Computed values

zinc- and zirconium-codoped wurtzite Al$_{0.75}$Sc$_{0.25}$N, with 8.33% and 8.33% of cation sites occupied, respectively (no applied stress, one SQS realization with cell contents Al$_{28}$Sc$_{12}$Zr$_4$Zn$_4$N$_{48}$) was studied in r2SCAN+rVV10, where its mean q$_B$(Al) equals 2.49 e, its mean q$_B$(Zr) equals 2.29 e, its mean q$_B$(Sc) equals 1.89 e, its mean q$_B$(Zn) equals 1.09 e and its mean q$_B$(N) equals -2.21 e.